Simulation summary

Crystal; Space group; System; Method; Remark; Result
Mg2Hg2Se3S; Pm; -; HSE06; -; cell volume per atom 27 A^3/atom
Ag2HgSiSe2Te2; Pm; -1.2% uniaxial strain along [001]; HSE06; -; calculated band gap E_g 0.6 eV
Li3SbSSe3; #160; -; SevenNet-0 (machine-learned potential); -; "Voigt–Reuss–Hill shear modulus 4.25 GPa; polycrystalline Young's modulus (Hill) 10.45 GPa; elastic stiffness c11 13.08 GPa; elastic stiffness c12 3.91 GPa; elastic stiffness c13 4.07 GPa; elastic stiffness c33 8.44 GPa"
CsSe3; #2; +0.8% [001] uniaxial strain; LDA; -; effective mass of electrons 0.96 m_e
BaV2SnO6; P4/mmm; -; SevenNet-0 (machine-learned potential); without LO-TO splitting; highest-frequency Γ mode without LO–TO splitting 618 cm-1
ordered Rb2MgSn0.5Si0.5; #38; fixed Cs4Mg2SnSi cell; PBEsol+D3(BJ); doubtful: the gap is so narrow that the bands may be crossed or inverted; calculated smallest direct gap 0.250 eV
Ta3In2Se6; R32; -; PET-MAD-S 1.6 (machine-learned potential); -; cell volume per atom 24 A^3/atom
YTiAu6; #1; ordered P1 structure with 50% unlike-atom pairs; PET-OMat-S (machine-learned potential); -; ΔE relative to the Pmm2 configuration 5.512 meV/atom